Computed values

Calculations on Ti₆C₃N₂ in C2/m with PET-OMat-S (machine-learned potential) yield a min. optical phonon freq. at Γ (imag. as negative) of 246.6 1/cm. Calculations on La2NiAl4Ge2 in I4/mmm with PBEsol yield a min. optical phonon freq. at Γ (imag. as negative) of 73.62 1/cm. With PET-OMat-S (machine-learned potential), we obtain for Ta2PtAl3 in P63/mmc a min. optical phonon freq. at Γ (imag. as negative) of 63.82 1/cm. Calculations on ordered Mg₂PtIn₀.₅Al₀.₅ in P-6m2 with PBEsol yield a min. optical phonon freq. at Γ (imag. as negative) of 55.27 1/cm.